Simulation summary

| compound | symmetry | case | theory | principal ⁹Be hyperfine coupling smallest in magnitude [MHz] | middle in absolute value of the three ⁹Be principal hyperfine couplings [MHz] | principal ⁹Be hyperfine coupling largest in magnitude [MHz] |
|---|---|---|---|---|---|---|
| 4H-SiC | #186 | Be substituting for Si adjacent to Ti substituting for Si, 4H polytype, charge 0, spin 1, on the hexagonal site of Si and the quasi-cubic site of Si, about Cs symmetry, nucleus: Be with 4 C at 1.79 to 2.05 Å, part of the defect, 2.04 Å from the atom with the most spin | hybrid DFT (HSE06) | 4.11 | 4.86 | 6.75 |